Task: estimate the PW91 result for Mg4S3Te (Pm) (+2.25% uniaxial strain along [010], other dimensions held).
Answer: hole eff. mass (directional harmonic avg.) 0.733 m_e